Calculated properties

With PW91, we obtain for tausonite (TiSrO$_{3}$) a calculated VBM–CBM gap of 1.88 eV. Experiment gives it a band gap of 3.2 eV (bulk).